Relaxed structures from a DFT study of these cases:
- SiH3(NSi2H6) adsorbed on a full inhibitor layer of butanethiol (bound by BuSH → C4H9S* + ½ H2; 5.6 per nm²) on bare TiN(100)
- the reaction [C4H9S]* + SiH3(NSi2H6) → NSi2H6* + [C4H9S]SiH3 at a full inhibitor layer of butanethiol (bound by BuSH → C4H9S* + ½ H2; 5.6 per nm²) on bare TiN(100)
- the reaction SiH3(NSi2H6) → SiH3* + NSi2H6* at a full inhibitor layer of butanethiol (bound by BuSH → C4H9S* + ½ H2; 5.6 per nm²) on bare TiN(100)
- SiH3(NSi2H6) adsorbed on a full inhibitor layer of butanethiol (bound by BuSH → C4H9S* + ½ H2; 5.6 per nm²), less one molecule per cell, on bare TiN(100)
- the reaction SiH3(NSi2H6) → SiH2(NSi2H6)* + H* at a full inhibitor layer of butanethiol (bound by BuSH → C4H9S* + ½ H2; 5.6 per nm²), less one molecule per cell, on bare TiN(100)
- the reaction [C4H9S]* + SiH3(NSi2H6) → NSi2H6* + [C4H9S]SiH3 at a full inhibitor layer of butanethiol (bound by BuSH → C4H9S* + ½ H2; 5.6 per nm²), less one molecule per cell, on bare TiN(100)

They can include metastable forms and reference structures, such as a clean host or a free molecule. Learned potentials proposed many of the starting structures, and made any amorphous part.

A slab (C36H90N81S9Si3Ti80), relaxed in r2SCAN+rVV10 with the first 80 atoms held:
299
Lattice="13.3585 0 0 0 13.3585 0 0 0 30" pbc="T T F"
N 0 0 6
N 6.679 0 6
Ti 4.676 0.668 6
Ti 11.355 0.668 6
N 2.672 1.336 6
N 9.351 1.336 6
Ti 0.668 2.004 6
Ti 7.347 2.004 6
N 5.343 2.672 6
N 12.023 2.672 6
Ti 3.34 3.34 6
Ti 10.019 3.34 6
N 1.336 4.008 6
N 8.015 4.008 6
Ti 6.011 4.676 6
Ti 12.691 4.676 6
N 4.008 5.343 6
N 10.687 5.343 6
Ti 2.004 6.011 6
Ti 8.683 6.011 6
N 0 6.679 6
N 6.679 6.679 6
Ti 4.676 7.347 6
Ti 11.355 7.347 6
N 2.672 8.015 6
N 9.351 8.015 6
Ti 0.668 8.683 6
Ti 7.347 8.683 6
N 5.343 9.351 6
N 12.023 9.351 6
Ti 3.34 10.019 6
Ti 10.019 10.019 6
N 1.336 10.687 6
N 8.015 10.687 6
Ti 6.011 11.355 6
Ti 12.691 11.355 6
N 4.008 12.023 6
N 10.687 12.023 6
Ti 2.004 12.691 6
Ti 8.683 12.691 6
Ti 0 0 8.112
Ti 6.679 0 8.112
N 4.676 0.668 8.112
N 11.355 0.668 8.112
Ti 2.672 1.336 8.112
Ti 9.351 1.336 8.112
N 0.668 2.004 8.112
N 7.347 2.004 8.112
Ti 5.343 2.672 8.112
Ti 12.023 2.672 8.112
N 3.34 3.34 8.112
N 10.019 3.34 8.112
Ti 1.336 4.008 8.112
Ti 8.015 4.008 8.112
N 6.011 4.676 8.112
N 12.691 4.676 8.112
Ti 4.008 5.343 8.112
Ti 10.687 5.343 8.112
N 2.004 6.011 8.112
N 8.683 6.011 8.112
Ti 0 6.679 8.112
Ti 6.679 6.679 8.112
N 4.676 7.347 8.112
N 11.355 7.347 8.112
Ti 2.672 8.015 8.112
Ti 9.351 8.015 8.112
N 0.668 8.683 8.112
N 7.347 8.683 8.112
Ti 5.343 9.351 8.112
Ti 12.023 9.351 8.112
N 3.34 10.019 8.112
N 10.019 10.019 8.112
Ti 1.336 10.687 8.112
Ti 8.015 10.687 8.112
N 6.011 11.355 8.112
N 12.691 11.355 8.112
Ti 4.008 12.023 8.112
Ti 10.687 12.023 8.112
N 2.004 12.691 8.112
N 8.683 12.691 8.112
Ti 4.694 0.654 10.212
Ti 11.374 0.672 10.218
N 2.677 1.337 10.234
Ti 0.651 1.997 10.209
Ti 7.364 2.022 10.24
Ti 10.023 3.32 10.246
Ti 5.995 4.661 10.243
Ti 12.7 4.686 10.222
N 10.681 5.346 10.24
Ti 1.98 6.004 10.24
Ti 8.665 6.025 10.21
Ti 4.682 7.335 10.24
Ti 11.337 7.372 10.221
Ti 0.678 8.689 10.223
Ti 7.329 8.678 10.236
Ti 3.331 10 10.231
Ti 10.024 10.034 10.22
Ti 12.675 11.345 10.23
Ti 6.028 11.357 10.222
Ti 2.019 12.666 10.202
Ti 8.674 12.699 10.244
N 6.685 0.012 10.268
N 9.361 1.331 10.278
N 5.342 2.666 10.272
N 12.025 2.68 10.26
Ti 3.339 3.361 10.255
N 1.329 4.001 10.274
N 8.016 4.015 10.276
N 3.993 5.346 10.281
N 6.672 6.668 10.273
N 13.343 6.692 10.265
N 2.673 7.998 10.273
N 9.337 8.032 10.261
N 5.336 9.352 10.269
N 12.025 9.351 10.264
N 1.331 10.686 10.263
N 8.02 10.683 10.269
N 4.019 12.004 10.256
N 10.683 12.037 10.268
N 0.012 13.341 10.261
N 4.622 0.62 12.244
N 11.444 0.694 12.25
Ti 2.692 1.335 12.212
N 0.712 1.937 12.244
Ti 10.679 5.347 12.222
N 8.726 6.055 12.24
N 2.079 12.698 12.221
N 7.421 2.039 12.297
N 5.939 4.64 12.308
N 12.651 4.744 12.287
N 1.907 5.981 12.296
N 11.277 7.342 12.281
N 4.725 7.372 12.276
N 0.718 8.71 12.261
N 7.276 8.652 12.295
N 3.273 9.979 12.292
N 10.076 10.059 12.253
N 12.63 11.329 12.297
N 6.072 11.385 12.256
N 8.62 12.667 12.299
Ti 6.668 0.039 12.366
Ti 9.39 1.335 12.388
Ti 5.347 2.665 12.383
Ti 12.061 2.666 12.375
N 3.324 3.327 12.443
N 10.036 3.347 12.421
Ti 1.275 3.999 12.364
Ti 8.025 4.023 12.39
Ti 3.972 5.333 12.398
Ti 6.692 6.646 12.378
Ti 13.325 6.723 12.366
Ti 2.685 7.982 12.37
Ti 9.329 8.058 12.366
Ti 12.032 9.339 12.374
Ti 5.337 9.367 12.377
Ti 1.332 10.706 12.368
Ti 8.026 10.682 12.373
Ti 4.031 11.98 12.354
Ti 10.684 12.055 12.378
Ti 0.035 13.319 12.366
S 10.28 0.121 14.507
S 6.055 1.463 14.524
S 13.295 3.001 14.536
S 7.671 5.41 14.538
S 3.583 6.691 14.533
S 12.923 8.171 14.544
S 8.926 9.487 14.509
S 4.922 10.782 14.513
S 0.976 12.17 14.484
H 3.902 0.398 14.696
H 12.017 4.993 14.924
H 1.377 5.903 15.125
H 2.747 9.933 15.143
H 8.077 12.68 15.095
H 10.367 3.21 15.2
H 5.522 4.57 15.231
H 10.721 7.438 15.249
H 6.75 8.674 15.176
H 12.148 11.467 15.229
C 4.572 0.903 15.406
H 3.549 2.801 15.399
C 12.275 4.122 15.54
C 6.476 4.738 15.741
C 2.326 6.007 15.663
C 7.703 8.839 15.69
C 3.695 10.096 15.669
C 13.115 11.627 15.717
C 8.997 12.899 15.65
C 11.68 7.608 15.753
H 2.655 5.006 15.954
H 8.068 7.861 16.015
H 4.066 9.115 15.975
H 4.885 0.134 16.117
H 1.919 1.056 16.085
C 3.836 2.024 16.121
C 11.019 3.424 16.053
H 6.852 3.762 16.06
H 12.025 6.65 16.143
H 0.096 10.661 16.097
H 9.345 11.955 16.077
H 8.389 1.504 16.258
H 12.666 0.251 16.408
H 12.898 4.478 16.366
H 11.301 2.449 16.467
H 11.097 9.527 16.532
H 7.096 10.723 16.52
H 3.013 11.931 16.545
H 5.919 6.635 16.573
H 1.793 7.88 16.553
C 8.732 0.577 16.731
H 10.065 5.238 16.739
C 2.596 1.491 16.828
H 4.507 2.503 16.844
C 13.009 12.658 16.831
C 6.298 5.671 16.928
C 2.166 6.905 16.882
C 11.522 8.59 16.905
C 7.529 9.781 16.872
C 3.497 11.006 16.873
H 1.475 3.331 16.957
C 10.251 4.222 17.106
H 9.262 3.765 17.226
H 0.648 12.842 17.243
H 6.808 13.104 17.201
H 9.668 0.814 17.252
H 3.152 7.078 17.328
H 12.514 8.828 17.308
H 8.514 10.022 17.289
H 4.475 11.286 17.282
H 7.276 5.863 17.387
H 2.893 0.673 17.494
H 4.363 4.943 17.527
H 0.238 6.186 17.504
C 1.858 2.554 17.621
H 9.655 7.794 17.628
H 5.666 8.953 17.554
H 1.686 10.071 17.563
H 11.076 12.043 17.557
C 7.693 0.103 17.74
C 1.233 6.324 17.939
C 5.347 5.107 17.98
C 10.652 8.024 18.023
C 6.654 9.185 17.968
C 2.667 10.347 17.969
C 12.081 12.222 17.957
H 6.818 2.032 18.183
H 1.007 2.135 18.164
H 1.584 5.327 18.225
H 2.523 3.037 18.346
H 5.703 4.121 18.3
H 7.079 8.227 18.287
H 3.144 9.407 18.267
H 8.087 12.597 18.286
H 11.937 4.724 18.402
H 11.075 7.07 18.357
H 12.424 11.263 18.362
C 10.949 4.259 18.46
H 11.672 0.863 18.689
C 7.291 1.201 18.715
H 11.092 3.247 18.849
H 4.839 7.004 18.909
H 0.743 8.192 18.934
H 10.127 9.938 18.91
H 6.072 11.064 18.891
H 1.987 12.173 18.932
C 12.02 13.258 19.072
H 8.162 1.599 19.243
H 10.367 4.819 19.196
C 5.212 6.016 19.194
C 1.123 7.197 19.182
C 10.535 8.969 19.211
C 6.506 10.101 19.175
C 2.486 11.236 19.192
H 13.011 0.059 19.506
H 6.585 0.834 19.464
H 3.816 0.901 19.536
H 7.477 10.303 19.633
H 3.451 11.492 19.636
H 6.179 6.162 19.683
H 2.098 7.326 19.659
H 11.515 9.154 19.66
H 4.524 5.599 19.931
H 0.445 6.757 19.918
H 5.862 9.656 19.937
H 11.348 12.954 19.878
H 9.885 8.559 19.987
H 1.886 10.743 19.96
H 0.286 3.59 20.218
H 4.526 3.048 20.382
H 2.436 4.638 20.571
Si 3.838 1.782 20.73
Si 1.46 3.67 21.124
N 2.243 2.134 21.316
H 1.709 12.934 21.649
H 4.601 1.07 21.79
H 13.31 1.178 22.146
Si 1.409 0.91 22.225
H 0.976 4.156 22.443
H 1.817 0.909 23.653

A slab (C36H90N81S9Si3Ti80), relaxed in r2SCAN+rVV10 with the first 80 atoms held:
299
Lattice="13.3585 0 0 0 13.3585 0 0 0 30" pbc="T T F"
N 0 0 6
N 6.679 0 6
Ti 4.676 0.668 6
Ti 11.355 0.668 6
N 2.672 1.336 6
N 9.351 1.336 6
Ti 0.668 2.004 6
Ti 7.347 2.004 6
N 5.343 2.672 6
N 12.023 2.672 6
Ti 3.34 3.34 6
Ti 10.019 3.34 6
N 1.336 4.008 6
N 8.015 4.008 6
Ti 6.011 4.676 6
Ti 12.691 4.676 6
N 4.008 5.343 6
N 10.687 5.343 6
Ti 2.004 6.011 6
Ti 8.683 6.011 6
N 0 6.679 6
N 6.679 6.679 6
Ti 4.676 7.347 6
Ti 11.355 7.347 6
N 2.672 8.015 6
N 9.351 8.015 6
Ti 0.668 8.683 6
Ti 7.347 8.683 6
N 5.343 9.351 6
N 12.023 9.351 6
Ti 3.34 10.019 6
Ti 10.019 10.019 6
N 1.336 10.687 6
N 8.015 10.687 6
Ti 6.011 11.355 6
Ti 12.691 11.355 6
N 4.008 12.023 6
N 10.687 12.023 6
Ti 2.004 12.691 6
Ti 8.683 12.691 6
Ti 0 0 8.112
Ti 6.679 0 8.112
N 4.676 0.668 8.112
N 11.355 0.668 8.112
Ti 2.672 1.336 8.112
Ti 9.351 1.336 8.112
N 0.668 2.004 8.112
N 7.347 2.004 8.112
Ti 5.343 2.672 8.112
Ti 12.023 2.672 8.112
N 3.34 3.34 8.112
N 10.019 3.34 8.112
Ti 1.336 4.008 8.112
Ti 8.015 4.008 8.112
N 6.011 4.676 8.112
N 12.691 4.676 8.112
Ti 4.008 5.343 8.112
Ti 10.687 5.343 8.112
N 2.004 6.011 8.112
N 8.683 6.011 8.112
Ti 0 6.679 8.112
Ti 6.679 6.679 8.112
N 4.676 7.347 8.112
N 11.355 7.347 8.112
Ti 2.672 8.015 8.112
Ti 9.351 8.015 8.112
N 0.668 8.683 8.112
N 7.347 8.683 8.112
Ti 5.343 9.351 8.112
Ti 12.023 9.351 8.112
N 3.34 10.019 8.112
N 10.019 10.019 8.112
Ti 1.336 10.687 8.112
Ti 8.015 10.687 8.112
N 6.011 11.355 8.112
N 12.691 11.355 8.112
Ti 4.008 12.023 8.112
Ti 10.687 12.023 8.112
N 2.004 12.691 8.112
N 8.683 12.691 8.112
Ti 4.694 0.655 10.211
Ti 11.372 0.671 10.222
N 2.677 1.336 10.232
Ti 0.652 1.998 10.208
Ti 7.363 2.023 10.244
Ti 10.023 3.322 10.248
Ti 5.998 4.661 10.243
Ti 12.699 4.685 10.223
N 10.681 5.347 10.241
Ti 1.982 6.005 10.24
Ti 8.665 6.024 10.213
Ti 4.682 7.335 10.242
Ti 11.338 7.373 10.222
Ti 0.677 8.69 10.225
Ti 7.33 8.679 10.238
Ti 3.333 10.001 10.232
Ti 10.024 10.034 10.225
Ti 12.677 11.345 10.232
Ti 6.027 11.356 10.225
Ti 2.017 12.666 10.202
Ti 8.676 12.7 10.246
N 6.686 0.011 10.268
N 9.361 1.332 10.28
N 5.342 2.666 10.271
N 12.025 2.68 10.262
Ti 3.339 3.361 10.254
N 1.329 4.002 10.273
N 8.016 4.014 10.278
N 3.994 5.346 10.28
N 6.672 6.669 10.273
N 13.344 6.692 10.266
N 2.673 8 10.273
N 9.338 8.031 10.263
N 5.336 9.352 10.27
N 12.024 9.352 10.266
N 1.331 10.685 10.264
N 8.02 10.684 10.27
N 4.019 12.005 10.256
N 10.683 12.036 10.27
N 0.01 13.343 10.261
N 4.62 0.619 12.244
Ti 2.692 1.333 12.211
N 0.712 1.935 12.237
Ti 10.679 5.348 12.223
N 8.726 6.055 12.245
N 2.078 12.699 12.22
N 11.443 0.695 12.255
N 7.419 2.037 12.301
N 5.941 4.641 12.307
N 12.652 4.744 12.289
N 1.908 5.981 12.294
N 11.28 7.341 12.283
N 4.724 7.372 12.279
N 0.719 8.71 12.261
N 7.277 8.653 12.294
N 3.275 9.98 12.294
N 10.076 10.059 12.259
N 12.633 11.331 12.301
N 6.072 11.385 12.259
N 8.621 12.667 12.298
Ti 6.665 0.037 12.366
Ti 9.388 1.335 12.392
Ti 5.349 2.665 12.381
Ti 12.06 2.668 12.376
N 3.324 3.328 12.436
N 10.037 3.347 12.426
Ti 1.276 3.998 12.365
Ti 8.022 4.025 12.394
Ti 3.972 5.334 12.397
Ti 6.692 6.647 12.376
Ti 13.325 6.725 12.365
Ti 2.686 7.981 12.368
Ti 9.33 8.057 12.37
Ti 12.031 9.342 12.378
Ti 5.335 9.371 12.379
Ti 1.332 10.709 12.369
Ti 8.027 10.678 12.373
Ti 4.031 11.98 12.356
Ti 10.684 12.059 12.382
Ti 0.035 13.32 12.367
S 10.266 0.114 14.519
S 6.038 1.471 14.522
S 13.329 2.989 14.526
S 7.657 5.41 14.547
S 3.577 6.675 14.537
S 12.932 8.196 14.549
S 8.924 9.462 14.514
S 4.919 10.8 14.523
S 0.987 12.196 14.493
H 3.882 0.396 14.764
H 12.079 4.995 14.918
H 8.074 12.604 15.029
H 3.428 2.803 15.107
H 1.365 5.901 15.109
H 2.74 9.955 15.146
H 5.478 4.622 15.19
H 6.751 8.628 15.169
H 12.168 11.484 15.247
H 10.738 7.464 15.275
C 4.532 0.991 15.421
H 10.468 3.176 15.481
C 12.391 4.154 15.551
C 8.968 12.84 15.618
C 6.427 4.749 15.719
C 2.312 5.982 15.653
C 7.702 8.796 15.687
C 3.689 10.11 15.673
C 13.132 11.663 15.734
C 11.7 7.635 15.772
H 2.624 4.971 15.934
C 3.792 2.21 15.956
H 6.764 3.754 16.02
H 8.073 7.818 16.005
H 4.056 9.124 15.968
H 9.33 11.897 16.036
H 0.121 10.706 16.131
H 4.841 0.323 16.227
H 8.293 1.413 16.24
C 11.191 3.51 16.234
H 12.052 6.679 16.159
H 13.081 4.55 16.302
H 12.674 0.296 16.39
H 1.968 1.142 16.365
H 4.498 2.846 16.497
H 1.798 7.853 16.549
H 11.123 9.557 16.549
H 7.073 10.665 16.529
H 5.862 6.625 16.59
H 2.985 11.923 16.59
C 8.63 0.483 16.708
H 10.156 5.345 16.676
H 11.522 2.607 16.76
C 13.002 12.707 16.833
C 2.627 1.853 16.874
C 6.251 5.658 16.925
C 2.161 6.874 16.877
C 11.547 8.62 16.923
C 7.514 9.727 16.876
C 3.486 10.998 16.894
H 2.02 2.752 17.037
H 6.727 12.906 17.027
C 10.526 4.467 17.217
H 9.531 0.725 17.283
H 8.582 3.52 17.303
H 3.15 7.038 17.321
H 12.54 8.858 17.323
H 8.495 9.975 17.3
H 4.464 11.284 17.302
H 0.632 12.892 17.271
H 7.23 5.849 17.381
H 4.325 4.905 17.528
H 0.223 6.187 17.516
H 5.655 8.875 17.541
H 11.052 12.088 17.493
H 9.681 7.825 17.65
H 1.713 9.979 17.551
C 7.542 13.314 17.637
H 11.283 4.832 17.924
C 1.225 6.31 17.94
C 12.037 12.283 17.933
H 6.54 1.836 18
C 9.378 3.83 17.983
C 5.313 5.066 17.975
C 10.677 8.062 18.045
C 6.64 9.112 17.962
C 2.677 10.286 17.973
H 3.66 0.381 18.109
C 3.08 1.299 18.218
H 1.565 5.307 18.225
H 3.193 9.359 18.248
H 7.936 12.471 18.215
H 5.681 4.076 18.271
H 7.071 8.154 18.273
H 11.099 7.111 18.389
H 12.373 11.333 18.364
H 9.711 2.943 18.526
H 11.587 0.932 18.618
C 6.99 1.02 18.574
H 3.705 2.023 18.748
H 8.946 4.525 18.709
H 2.226 1.056 18.857
H 0.807 8.206 18.907
H 10.148 9.981 18.918
H 6.03 10.971 18.907
H 0.311 3.064 19.007
H 4.806 6.94 18.95
H 1.856 12.018 18.993
C 11.917 13.332 19.03
H 6.221 0.616 19.236
H 7.779 1.45 19.196
C 5.177 5.945 19.212
C 1.137 7.199 19.174
C 10.555 9.014 19.227
C 6.476 10.011 19.18
C 2.442 11.126 19.221
H 12.882 0.143 19.516
H 7.444 10.219 19.644
H 6.142 6.077 19.708
H 2.108 7.289 19.666
H 11.533 9.201 19.679
H 3.389 11.456 19.657
H 11.202 13.034 19.8
H 4.484 5.51 19.936
H 0.425 6.798 19.899
H 5.836 9.548 19.935
H 9.902 8.607 20.002
H 1.903 10.559 19.983
H 2.346 3.704 20.182
Si 0.96 3.199 20.337
H 11.244 5.589 20.442
H 11.247 3.167 20.479
H 1.011 1.855 20.972
Si 11.702 4.388 21.189
N 0.074 4.334 21.305
H 2.186 5.753 22.005
H 11.098 4.43 22.545
Si 0.857 5.32 22.497
H -0.001 6.505 22.751
H 1.045 4.594 23.781

A slab (C36H90N81S9Si3Ti80), relaxed in r2SCAN+rVV10 with the first 80 atoms held:
299
Lattice="13.3585 0 0 0 13.3585 0 0 0 30" pbc="T T F"
N 0 0 6
N 6.679 0 6
Ti 4.676 0.668 6
Ti 11.355 0.668 6
N 2.672 1.336 6
N 9.351 1.336 6
Ti 0.668 2.004 6
Ti 7.347 2.004 6
N 5.343 2.672 6
N 12.023 2.672 6
Ti 3.34 3.34 6
Ti 10.019 3.34 6
N 1.336 4.008 6
N 8.015 4.008 6
Ti 6.011 4.676 6
Ti 12.691 4.676 6
N 4.008 5.343 6
N 10.687 5.343 6
Ti 2.004 6.011 6
Ti 8.683 6.011 6
N 0 6.679 6
N 6.679 6.679 6
Ti 4.676 7.347 6
Ti 11.355 7.347 6
N 2.672 8.015 6
N 9.351 8.015 6
Ti 0.668 8.683 6
Ti 7.347 8.683 6
N 5.343 9.351 6
N 12.023 9.351 6
Ti 3.34 10.019 6
Ti 10.019 10.019 6
N 1.336 10.687 6
N 8.015 10.687 6
Ti 6.011 11.355 6
Ti 12.691 11.355 6
N 4.008 12.023 6
N 10.687 12.023 6
Ti 2.004 12.691 6
Ti 8.683 12.691 6
Ti 0 0 8.112
Ti 6.679 0 8.112
N 4.676 0.668 8.112
N 11.355 0.668 8.112
Ti 2.672 1.336 8.112
Ti 9.351 1.336 8.112
N 0.668 2.004 8.112
N 7.347 2.004 8.112
Ti 5.343 2.672 8.112
Ti 12.023 2.672 8.112
N 3.34 3.34 8.112
N 10.019 3.34 8.112
Ti 1.336 4.008 8.112
Ti 8.015 4.008 8.112
N 6.011 4.676 8.112
N 12.691 4.676 8.112
Ti 4.008 5.343 8.112
Ti 10.687 5.343 8.112
N 2.004 6.011 8.112
N 8.683 6.011 8.112
Ti 0 6.679 8.112
Ti 6.679 6.679 8.112
N 4.676 7.347 8.112
N 11.355 7.347 8.112
Ti 2.672 8.015 8.112
Ti 9.351 8.015 8.112
N 0.668 8.683 8.112
N 7.347 8.683 8.112
Ti 5.343 9.351 8.112
Ti 12.023 9.351 8.112
N 3.34 10.019 8.112
N 10.019 10.019 8.112
Ti 1.336 10.687 8.112
Ti 8.015 10.687 8.112
N 6.011 11.355 8.112
N 12.691 11.355 8.112
Ti 4.008 12.023 8.112
Ti 10.687 12.023 8.112
N 2.004 12.691 8.112
N 8.683 12.691 8.112
Ti 4.687 0.656 10.218
Ti 11.368 0.668 10.226
N 2.671 1.339 10.239
Ti 0.646 2.005 10.243
Ti 7.362 2.018 10.232
N 12.02 2.677 10.241
Ti 3.351 3.354 10.248
N 1.331 4.008 10.24
Ti 6 4.664 10.243
Ti 12.675 4.687 10.244
N 10.687 5.341 10.221
Ti 1.984 6.014 10.237
Ti 8.7 6.008 10.219
Ti 4.678 7.34 10.22
Ti 11.337 7.338 10.227
Ti 0.672 8.693 10.229
Ti 7.327 8.671 10.234
Ti 3.328 10.004 10.231
Ti 10.033 10.03 10.223
Ti 6.025 11.359 10.219
Ti 12.678 11.356 10.233
Ti 2.013 12.674 10.203
Ti 8.671 12.69 10.237
N 6.682 0.01 10.263
N 9.36 1.334 10.277
N 5.345 2.664 10.274
Ti 10.031 3.344 10.256
N 8.017 4.013 10.275
N 3.997 5.345 10.275
N 6.681 6.664 10.269
N 13.347 6.69 10.277
N 2.67 8.006 10.266
N 9.34 8.027 10.265
N 12.024 9.347 10.267
N 5.335 9.355 10.265
N 1.328 10.69 10.266
N 8.019 10.677 10.265
N 4.015 12.008 10.258
N 10.681 12.032 10.265
N 0.009 13.353 10.267
Ti 2.677 1.337 12.224
N 8.721 6.051 12.236
N 4.726 7.36 12.232
N 2.07 12.709 12.221
N 4.618 0.625 12.272
N 11.417 0.681 12.261
N 7.412 2.034 12.276
Ti 12.028 2.675 12.325
Ti 1.343 4.007 12.269
N 5.944 4.639 12.302
N 12.695 4.691 12.346
N 1.939 5.999 12.304
N 11.29 7.347 12.267
N 7.267 8.643 12.281
N 0.722 8.713 12.272
N 3.275 9.987 12.287
N 10.073 10.051 12.263
N 12.635 11.334 12.306
N 6.068 11.383 12.252
N 8.615 12.661 12.287
Ti 6.664 0.035 12.369
Ti 9.368 1.305 12.371
N 0.687 1.991 12.371
Ti 5.344 2.658 12.38
N 3.341 3.333 12.425
N 10.014 3.336 12.395
Ti 8.029 4.019 12.395
Ti 3.987 5.352 12.365
Ti 10.692 5.355 12.418
Ti 6.688 6.639 12.374
Ti 13.33 6.725 12.377
Ti 2.683 7.989 12.379
Ti 9.33 8.045 12.368
Ti 12.035 9.345 12.381
Ti 5.33 9.369 12.369
Ti 1.331 10.719 12.372
Ti 8.022 10.673 12.36
Ti 4.03 11.991 12.359
Ti 10.683 12.051 12.379
Ti 0.027 13.336 12.367
H 10.779 5.438 14.139
H 1.397 3.917 14.443
S 10.213 0.001 14.549
S 6.236 1.444 14.536
S 7.704 5.387 14.525
S 3.734 6.95 14.53
S 8.853 9.429 14.492
S 4.912 10.81 14.504
S 1.001 12.216 14.509
S 12.868 8.226 14.565
S 12.236 2.518 14.913
H 12.939 5.479 14.97
H 6.657 8.589 15.098
H 8.001 12.551 15.109
H 10.612 7.618 15.172
H 2.729 9.992 15.151
H 4.019 0.826 15.335
Si 0.171 4.174 15.288
H 12.2 11.501 15.309
H 9.935 2.678 15.452
H 5.622 4.721 15.589
C 7.605 8.741 15.627
C 8.953 12.638 15.646
C 11.556 7.695 15.713
C 3.688 10.13 15.664
C 5.033 0.803 15.753
H 10.738 4.204 15.799
C 13.19 11.614 15.762
C 10.817 3.12 15.924
H 6.955 3.612 15.92
C 6.683 4.667 15.854
H 2.003 5.909 15.879
H 7.97 7.756 15.923
H 4.057 9.14 15.939
H 9.289 11.626 15.878
H 5.28 13.109 15.911
C 2.699 6.734 16.016
H 11.8 6.685 16.047
H 2.101 7.644 16.125
H 0.17 10.617 16.056
H 2.043 2.116 16.338
H 6.975 10.594 16.495
H 12.736 0.16 16.644
H 11.093 9.613 16.557
H 3.056 11.949 16.621
H 8.446 1.101 16.661
C 7.429 9.657 16.829
C 8.8 0.097 16.916
H 4.753 2.601 16.92
C 11.428 8.63 16.905
C 3.531 11.002 16.898
N 0.611 4.184 16.954
C 13.137 12.549 16.961
C 5.118 1.578 17.064
H 4.096 5.55 17.146
C 6.989 5.391 17.16
H 8.067 5.59 17.202
H 6.501 6.368 17.153
C 3.59 6.517 17.234
H 4.386 7.268 17.21
H 8.42 9.907 17.221
H 6.173 1.673 17.345
H 4.526 11.248 17.286
H 0.798 12.736 17.32
H 9.787 0.206 17.374
H 10.98 1.588 17.404
C 10.963 2.677 17.366
H 12.413 8.777 17.364
Si 1.651 2.916 17.526
H 9.475 7.941 17.49
H 5.601 8.802 17.559
H 1.741 10.034 17.607
H 6.862 12.757 17.552
H 11.272 11.815 17.734
H 11.929 2.994 17.763
H 0.179 6.7 17.76
H 8.903 2.763 17.948
H 11.71 5.189 17.905
C 6.596 9.042 17.947
C 7.883 12.812 17.945
H 3.306 0.801 17.95
Si 13.177 5.295 18.038
C 10.455 8.096 17.953
C 2.732 10.304 17.993
H 9.732 4.297 18.051
H 8.203 11.782 18.1
C 12.295 11.974 18.095
C 4.369 0.898 18.207
C 9.848 3.225 18.243
H 2.845 3.521 18.155
H 7.047 8.091 18.247
H 3.231 9.36 18.24
H 10.785 7.105 18.283
H 4.727 13.226 18.299
H 7 3.61 18.367
C 6.594 4.625 18.417
H 12.677 10.981 18.357
H 0.974 2.045 18.521
H 5.507 4.504 18.462
C 2.87 6.612 18.575
H 2.193 7.471 18.561
H 2.243 5.729 18.717
H 9.986 10.009 18.871
H 5.998 10.892 18.926
H 2.109 12.1 19.042
H 11.91 0.497 19.106
H 7.66 1.23 19.184
C 10.324 9.011 19.163
C 6.459 9.934 19.175
C 7.906 0.17 19.285
C 2.591 11.143 19.256
C 12.28 12.854 19.336
H 0.195 4.913 19.423
H 4.17 2.627 19.519
C 4.528 1.597 19.552
H 4.497 7.568 19.639
H 7.435 10.146 19.62
H 8.901 0.109 19.733
C 10.113 2.996 19.724
C 7.102 5.312 19.679
H 8.192 5.397 19.657
H 11.287 9.132 19.668
H 3.569 11.358 19.693
H 13.286 12.968 19.748
H 6.698 6.322 19.77
C 3.813 6.724 19.763
H 5.575 1.625 19.854
H 10.282 1.939 19.937
H 4.418 5.824 19.875
H 9.612 8.615 19.889
H 5.843 9.46 19.943
H 11.004 3.543 20.045
H 1.992 10.631 20.013
H 7.196 13.086 19.988
H 11.645 12.432 20.119
H 3.969 1.075 20.333
H 9.275 3.328 20.339
H 6.826 4.761 20.581
H 3.262 6.872 20.693
